Simulation summary

Calculations on trigonal InAlSb2 (P3m1, #156) ((0001) in-plane biaxial strain of +2.4%) with PBE yield a lowest optical-branch frequency at the BZ center (negative for an imaginary mode) of 36.02 cm⁻¹.
Calculations on Cd3Mn2Te5 (R-3m) (no spin) with r2SCAN yield a theoretical energy gap of 0.00 eV.